First-principles data

Task: estimate the r²SCAN+rVV10 result for C20H32CdN4O6S2 (P-1).
Answer: elastic constant (C24) 5.2 GPa, elastic constant (C25) 1.4 GPa, elastic constant (C26) 2.2 GPa, elastic constant (C34) 9.2 GPa, elastic constant (C35) -1.0 GPa and elastic constant (C36) 3.2 GPa

Task: estimate the r2SCAN meta-GGA result for HfTa₂Ru (Immm).
Answer: elastic constant (C11) 360 GPa, elastic constant (C12) 156 GPa, elastic constant (C13) 111 GPa, elastic constant (C22) 363 GPa, elastic constant (C23) 130 GPa and elastic constant (C33) 329 GPa

Q: What does r2SCAN meta-GGA give for LiLa₃SnS₇ (P6₃)?
A: The elastic constant (C11) is 101 GPa, the elastic constant (C12) is 34.6 GPa, the elastic constant (C13) is 47.9 GPa, the elastic constant (C33) is 57.9 GPa and the elastic constant (C44) is 36.8 GPa.

Q: What does r2SCAN meta-GGA give for elpasolite K₂NaCuF₆?
A: The elastic constant (C11) is 108 GPa, the elastic constant (C12) is 24.3 GPa and the elastic constant (C44) is 24.9 GPa.

Q: What does r²SCAN+rVV10 give for C₁₀H₄N₂S₆ (P1̄)?
A: The elastic constant (C45) is -1.6 GPa, the elastic constant (C46) is 0.0 GPa and the elastic constant (C56) is -2.1 GPa.

Task: estimate the r2SCAN meta-GGA result for Sr₄ZnGa₃ (Imm2).
Answer: elastic constant (C11) 49.2 GPa, elastic constant (C12) 24.4 GPa, elastic constant (C13) 22.1 GPa, elastic constant (C22) 48.8 GPa, elastic constant (C23) 24.6 GPa and elastic constant (C33) 32.0 GPa

Task: estimate the r2SCAN meta-GGA result for Ag₄ScF₇ (C2/m) (remark: elastically unstable).
Answer: elastic constant (C11) 56.5 GPa, elastic constant (C12) 43.9 GPa, elastic constant (C13) 39.3 GPa, elastic constant (C22) 176 GPa, elastic constant (C23) 52.1 GPa and elastic constant (C33) 63.8 GPa

Task: estimate the r2SCAN meta-GGA result for RbY(TeO₃)₂ (Pnma).
Answer: elastic constant (C11) 39.0 GPa, elastic constant (C12) 23.0 GPa, elastic constant (C13) 12.6 GPa, elastic constant (C22) 125 GPa, elastic constant (C23) 24.3 GPa and elastic constant (C33) 23.9 GPa

Q: What does r²SCAN+rVV10 give for C₁₈H₂₈FeN₁₄O₂Se₂ (P1̄)?
A: The elastic constant (C45) is 4.5 GPa, the elastic constant (C46) is 0.8 GPa and the elastic constant (C56) is -3.2 GPa.

Q: What does r2SCAN meta-GGA give for Ho₃CrB₇ (Cmcm)?
A: The elastic constant (C44) is 170 GPa, the elastic constant (C55) is 178 GPa and the elastic constant (C66) is 161 GPa.

Q: What does r²SCAN+rVV10 give for Cs₂Pd₃US₆ (Fmmm)?
A: The elastic constant (C44) is 20.0 GPa, the elastic constant (C55) is 9.4 GPa and the elastic constant (C66) is 16.3 GPa.

Task: estimate the r2SCAN meta-GGA result for PrZn₂ (Imma).
Answer: elastic constant (C44) 19.9 GPa, elastic constant (C55) 34.8 GPa and elastic constant (C66) 18.4 GPa

Task: estimate the r²SCAN+rVV10 result for C₁₄H₁₄MnN₂O₅S₂ (C2/c).
Answer: elastic constant (C46) -1.6 GPa

Task: estimate the r2SCAN meta-GGA result for SrAg6Si2 (P4/mmm).
Answer: elastic constant (C11) 135 GPa, elastic constant (C12) 41.0 GPa, elastic constant (C13) 77.5 GPa, elastic constant (C33) 118 GPa, elastic constant (C44) 48.6 GPa and elastic constant (C66) 20.9 GPa

Q: What does r2SCAN meta-GGA give for Eu₂IrGa₃ (P6₃/mmc)?
A: The elastic constant (C11) is 122 GPa, the elastic constant (C12) is 40.5 GPa, the elastic constant (C13) is 56.0 GPa, the elastic constant (C33) is 181 GPa and the elastic constant (C44) is 62.2 GPa.

Q: What does r2SCAN meta-GGA give for CaAgAl₃ (Cmcm)?
A: The elastic constant (C11) is 112 GPa, the elastic constant (C12) is 61.0 GPa, the elastic constant (C13) is 30.5 GPa, the elastic constant (C22) is 100 GPa, the elastic constant (C23) is 59.6 GPa and the elastic constant (C33) is 115 GPa.

Task: estimate the r2SCAN meta-GGA result for Pd2Pt2Cu (Immm).
Answer: elastic constant (C44) 68.4 GPa, elastic constant (C55) 33.3 GPa and elastic constant (C66) 80.8 GPa

Task: estimate the r2SCAN meta-GGA result for Sr₅Au₂O₈ (I4/mmm).
Answer: elastic constant (C11) 161 GPa, elastic constant (C12) 130 GPa, elastic constant (C13) 36.2 GPa, elastic constant (C33) 196 GPa, elastic constant (C44) 28.9 GPa and elastic constant (C66) 83.6 GPa

Q: What does r2SCAN meta-GGA give for Nb₂Si (I4/mcm)?
A: The elastic constant (C11) is 317 GPa, the elastic constant (C12) is 137 GPa, the elastic constant (C13) is 147 GPa, the elastic constant (C33) is 303 GPa, the elastic constant (C44) is 128 GPa and the elastic constant (C66) is 124 GPa.

Task: estimate the r²SCAN+rVV10 result for Rb2Na2SeS (P4mm).
Answer: elastic constant (C11) 45.7 GPa, elastic constant (C12) 8.2 GPa, elastic constant (C13) 18.7 GPa, elastic constant (C33) 37.3 GPa, elastic constant (C44) 9.9 GPa and elastic constant (C66) 16.6 GPa

Q: What does r2SCAN meta-GGA give for Ca₂ScPt₄Si₃ (P4̄m2)?
A: The elastic constant (C11) is 172 GPa, the elastic constant (C12) is 76.3 GPa, the elastic constant (C13) is 118 GPa, the elastic constant (C33) is 193 GPa, the elastic constant (C44) is 47.8 GPa and the elastic constant (C66) is 17.8 GPa.

Task: estimate the r²SCAN+rVV10 result for orthorhombic CsCaI3 (Pnma).
Answer: elastic constant (C44) 7.9 GPa, elastic constant (C55) 11.2 GPa and elastic constant (C66) 8.8 GPa

Task: estimate the r²SCAN+rVV10 result for Li₃YI₆ (C2).
Answer: elastic constant (C11) 33.0 GPa, elastic constant (C12) 9.6 GPa, elastic constant (C13) 7.5 GPa, elastic constant (C22) 35.8 GPa, elastic constant (C23) 8.1 GPa and elastic constant (C33) 29.9 GPa

Task: estimate the r2SCAN meta-GGA result for TiPdPt2 (P4/mmm).
Answer: elastic constant (C11) 352 GPa, elastic constant (C12) 177 GPa, elastic constant (C13) 185 GPa, elastic constant (C33) 350 GPa, elastic constant (C44) 140 GPa and elastic constant (C66) 141 GPa